Computed values

Calculations on coherently strained V on Ta(110) with RPBE (remark: the same calculation in r2SCAN+rVV10 missed its lab check on wetting) yield an energy per atom to add ML 1, referenced to strain-free bulk metal (negative if wetting) of 0.12 eV, a differential formation energy per atom of monolayer 2 (reference: unstrained bulk metal) of 0.05 eV, a differential formation energy per atom of monolayer 3 (reference: unstrained bulk metal) of 0.12 eV, an areal energy cost of depositing the first monolayer from the bulk metal (negative if favorable) of 0.24 J/m², a binding energy per atom of the first monolayer relative to free atoms (positive = bound) of 4.71 eV and an E_buried − E_overlayer per film atom, for the first monolayer under the top substrate layer of 0.01 eV.